Calculated properties

At the ωB97M-V//PBE0-D3(BJ) level, the gas-phase reaction Ni(Me-amd)2 + H2O → Ni(OH)(Me-amd) + HMe-amd (Me-amd: N,N'-dimethylacetamidinato) (remark: not checked against measurements; the saddle lies below the separated products; spin-contaminated; the products need a change of spin; the barrier from the reactants' complex may be much higher) shows a ΔH‡ (298 K), one step, relative to separated reactants of 24.0 kJ/mol, a single-step activation free energy from separated reactants at 298 K and 1 bar of 67 kJ/mol, a single-step activation free energy from separated reactants at 500 K and 1 bar of 96 kJ/mol and a single-step activation free energy from separated reactants at 700 K and 1 bar of 124 kJ/mol.

At the ωB97M(2)//PBE0-D3(BJ) level, the gas-phase reaction SiH3(iBu) → SiH2 + isobutane (remark: the same calculation in ωB97M-V missed its lab check) shows a ΔH‡ (298 K), one step of 295.6 kJ/mol.

At the CCSD(T)//PBE0-D3(BJ) level, the gas-phase reaction TaI5 + H2S → TaI4(SH) + HI (remark: not checked against measurements; the barrier from the reactants' complex may be much higher) shows a ΔH‡ (298 K), one step, relative to separated reactants of 23.5 kJ/mol.

According to PW6B95-D3(BJ)//ωB97X-D3(BJ), the ligand-exchange pathway from MoOCl₃ + Si₂H₆ to MoH(O)Cl₂ + SiH₃SiH₂Cl in the gas phase (remark: not checked against measurements) has an enthalpy of the doublet transition state relative to the separated reactants at 298 K of 49.6 kJ/mol.

According to ωB97M-V//PBE0-D3(BJ), the gas-phase reaction WO2I2 + SiH4 → WO2HI + SiH3I (remark: not checked against measurements) has a ΔH‡ (298 K), one step, relative to separated reactants of 111.1 kJ/mol, a single-step activation free energy from separated reactants at 298 K and 1 bar of 152 kJ/mol, a single-step activation free energy from separated reactants at 500 K and 1 bar of 182 kJ/mol and a single-step activation free energy from separated reactants at 700 K and 1 bar of 212 kJ/mol.

According to ωB97M-V//PBE0-D3(BJ), the gas-phase reaction Al(iPr-amd)I2 → Al(CH3)I2 + CH3CH(CH3)NCNCH(CH3)CH3 (iPr-amd: N,N'-diisopropylacetamidinate) (remark: this method missed its lab check on main-group barriers; the saddle lies below the separated products; a bond opens before this saddle, over an unknown barrier) has an enthalpy of activation at 298 K for a single step of 258.5 kJ/mol.

At the r2SCAN-D4//ωB97X-D3(BJ) level, the ligand-exchange pathway from AlCl₃ + SiH(CH₃)₃ to AlHCl₂ + SiCl(CH₃)₃ in the gas phase (remark: not checked against measurements; the saddle lies below the separated products) shows an activation enthalpy at 298 K relative to the separated reactants on the singlet surface of 32.1 kJ/mol.

At the r2SCAN-D4//PBE0-D3(BJ) level, the gas-phase reaction ZrCp2Me2 + HF → ZrCp2MeF + CH4 (remark: not checked against measurements; the reactants first form a complex; the barrier from the reactants' complex may be much higher) shows a ΔH‡ (298 K), one step, relative to separated reactants of -18.8 kJ/mol.

At the r2SCAN-D4//PBE0-D3(BJ) level, the gas-phase reaction Al(CH3)BrCl → AlBr + CH3Cl (remark: the same calculation in ωB97M-V missed its lab check on main-group barriers; the program warned about an electronic state) shows an enthalpy of activation at 298 K for a single step of 411.8 kJ/mol.

At the PW6B95-D3(BJ)//ωB97X-D3(BJ) level, the ligand-exchange pathway from SnCl₄ + Al(CH₃)₃ to Sn(CH₃)Cl₃ + Al(CH₃)₂Cl in the gas phase (remark: not checked against measurements) shows an activation enthalpy at 298 K relative to the separated reactants on the singlet surface of -12.5 kJ/mol.

At the PBE0-D3(BJ) level, the gas-phase reaction Al(CH3O)I2 → AlHI2 + HCHO (remark: the same calculation in ωB97M-V missed its lab check on main-group barriers; the saddle lies below the separated products) shows an enthalpy of activation at 298 K for a single step of 181.0 kJ/mol and a one-step entropy of activation (298 K, 1 bar) of -9 J/(mol K).

At the ωB97M-V//ωB97X-D3(BJ) level, the homogeneous gas reaction in which Ru(CO)₄ oxidatively adds Si₂H₆ to afford Ru(SiH₃)₂(CO)₄ (remark: this method missed its lab check on activation energies) shows an activation enthalpy at 298 K relative to the separated reactants on the singlet surface of -17.2 kJ/mol.

At the ωB97M-V//PBE0-D3(BJ) level, the gas-phase reaction SbH2(NEt2) → SbH3 + EtN=CHMe (remark: not checked against measurements) shows a ΔH‡ (298 K), one step of 260.9 kJ/mol, a ΔG^‡ for one step at 298 K, 1 bar of 262 kJ/mol, a ΔG^‡ for one step at 500 K, 1 bar of 262 kJ/mol and a ΔG^‡ for one step at 700 K, 1 bar of 261 kJ/mol.

According to ωB97M-V//PBE0-D3(BJ), the gas-phase reaction Li(dmap) + H2O → Li(OH) + Hdmap (dmap: 1-dimethylamino-2-propoxo) (remark: not checked against measurements; the saddle lies below the separated products; the reactants first form a complex; the barrier from the reactants' complex may be much higher) has a ΔH‡ (298 K), one step, relative to separated reactants of -85.2 kJ/mol, a single-step activation free energy from separated reactants at 298 K and 1 bar of -40 kJ/mol, a single-step activation free energy from separated reactants at 500 K and 1 bar of -8 kJ/mol and a single-step activation free energy from separated reactants at 700 K and 1 bar of 23 kJ/mol.

According to PBE0-D3(BJ), the gas-phase reaction GaMe2(OiPr) → GaHMe2 + Me2CO (remark: not checked against measurements; the saddle lies below the separated products) has a ΔH‡ (298 K), one step of 111.7 kJ/mol and an activation entropy ΔS‡ at T = 298 K and p = 1 bar for a single step of -16 J/(mol K).

According to PBE0-D3(BJ), the gas-phase reaction Te(NiPr2)2 → Te(NHiPr)(NiPr2) + propene (remark: not checked against measurements) has a ΔH‡ (298 K), one step of 251.4 kJ/mol and an activation entropy ΔS‡ at T = 298 K and p = 1 bar for a single step of -8 J/(mol K).

At the r2SCAN-D4//ωB97X-D3(BJ) level, the gas-phase ligand exchange In(CH3)3 + SiH2I2 → In(CH3)2I + SiH2ICH3 (remark: not checked against measurements) shows an activation enthalpy at 298 K relative to the separated reactants on the singlet surface of 57.0 kJ/mol.

At the PBE0-D3(BJ)//ωB97X-D3(BJ) level, the gas-phase protolysis Ir(acac)(CO)2 + N2H4 → Ir(NH2NH)(CO)2 + Hacac (Hacac: acetylacetone (enol), acac: acetylacetonate) (remark: the same calculation in ωB97M-V missed its lab check on activation energies) shows an activation enthalpy at 298 K relative to the separated reactants on the singlet surface of 79.2 kJ/mol.

At the ωB97M-V//ωB97X-D3(BJ) level, the gas-phase protolysis Zn(C2H5)2 + CH3OH → Zn(C2H5)(CH3O) + C2H6 (remark: this method missed its lab check on activation energies) shows an activation enthalpy at 298 K relative to the separated reactants on the singlet surface of 61.7 kJ/mol.

According to PBE0-D3(BJ), the gas-phase reaction Al(NMe2)3 + NH3 → Al(NH2)(NMe2)2 + HNMe2 (remark: not checked against measurements; the saddle lies below the separated products; the reactants first form a complex; the barrier from the reactants' complex may be much higher) has a ΔH‡ (298 K), one step, relative to separated reactants of -38.0 kJ/mol and a ΔS_act at 298 K, 1 bar (one step, reactants at infinite separation) of -140 J/(mol K).

According to r2SCAN-D4//ωB97X-D3(BJ), the gas-phase reaction SiCl3(CH2CH2CH3) + cyclo[NHSiH2NHSiH2] → SiCl2(CH2CH2CH3)(cyclo[NSiH2NHSiH2]) + HCl (second reactant: a molecular model of a silazane ring of two Si; surface modeled: silicon nitride) (remark: not checked against measurements; a structure keeps a stray imaginary mode; part of the path wasn't followed, so the barrier may be higher) has an activation enthalpy at 298 K relative to the separated reactants on the singlet surface of 45.9 kJ/mol.

According to ωB97M(2)//PBE0-D3(BJ), the gas-phase reaction SiH2Cl2 + HF → SiHFCl2 + H2 (remark: not checked against measurements; the barrier from the reactants' complex may be much higher) has a ΔH‡ (298 K), one step, relative to separated reactants of 130.0 kJ/mol.

According to PBE0-D3(BJ)//ωB97X-D3(BJ), the gas-phase protolysis Pt(MeCp)(CH3)3 + CH3OH → Pt(CH3O)(MeCp)(CH3)2 + CH4 (remark: the same calculation in ωB97M-V missed its lab check on activation energies) has an activation enthalpy at 298 K relative to the separated reactants on the singlet surface of 163.8 kJ/mol.

At the r2SCAN-D4//ωB97X-D3(BJ) level, the silylation channel of the gas-phase GeCl₄ + Si₂H₆ reaction leading to GeCl₃SiH₃ + SiH₃Cl (remark: not checked against measurements) shows an activation enthalpy at 298 K relative to the separated reactants on the singlet surface of 205.5 kJ/mol.

At the ωB97M(2)//PBE0-D3(BJ) level, the gas-phase reaction Rh(tfac)3 + H2 → RhH(tfac)2 + Htfac (tfac: trifluoroacetylacetonato) (remark: not checked against measurements; oxidative addition wasn't searched) shows a ΔH‡ (298 K), one step, relative to separated reactants of 157.5 kJ/mol.

According to ωB97M-V//PBE0-D3(BJ), the gas-phase reaction Sn(NEt2)4 + HF → SnF(NEt2)3 + HNEt2 (remark: not checked against measurements; the reactants first form a complex; the barrier from the reactants' complex may be much higher) has a ΔH‡ (298 K), one step, relative to separated reactants of -53.0 kJ/mol, a single-step activation free energy from separated reactants at 298 K and 1 bar of -5 kJ/mol, a single-step activation free energy from separated reactants at 500 K and 1 bar of 28 kJ/mol and a single-step activation free energy from separated reactants at 700 K and 1 bar of 60 kJ/mol.

At the PW6B95-D3(BJ)//ωB97X-D3(BJ) level, the homogeneous gas reaction in which Ni(PF₃)₃ oxidatively adds NH₃ to afford NiH(NH₂)(PF₃)₃ (remark: the same calculation in ωB97M-V missed its lab check on activation energies) shows a TS enthalpy relative to isolated reactants (triplet surface, T = 298 K) of 257.8 kJ/mol.

According to CCSD(T)//ωB97X-D3(BJ), the gas-phase ligand exchange BCl3 + SiH2Cl2 → BHCl2 + SiHCl3 (remark: not checked against measurements) has an activation enthalpy at 298 K relative to the separated reactants on the singlet surface of 99.3 kJ/mol.

According to PBE0-D3(BJ)//ωB97X-D3(BJ), the gas-phase insertion SiH2I2 + SiCl2 → SiHCl2SiHI2 (remark: the same calculation in ωB97M-V missed its lab check on activation energies) has an activation enthalpy at 298 K relative to the separated reactants on the singlet surface of 36.4 kJ/mol.

At the PW6B95-D3(BJ)//ωB97X-D3(BJ) level, the gas-phase reaction Al(CH3CH(CH3)O)(CH3)2 + Si(NH2)4 → Al(NHSi(NH2)3)(CH3CH(CH3)O)(CH3) + CH4 (second reactant: a molecular model of an amino group; surface modeled: silicon nitride) (remark: not checked against measurements) shows an activation enthalpy at 298 K relative to the separated reactants on the singlet surface of 9.6 kJ/mol.

At the r2SCAN-D4//PBE0-D3(BJ) level, the gas-phase reaction MoHBr4 → MoBr3 + HBr (remark: not checked against measurements; the products need a change of spin) shows a ΔH‡ (298 K), one step of 128.9 kJ/mol.

According to r2SCAN-D4//PBE0-D3(BJ), the gas-phase reaction Sn(NiPr2)4 → Sn(NHiPr)(NiPr2)3 + propene (remark: not checked against measurements) has a ΔH‡ (298 K), one step of 244.4 kJ/mol.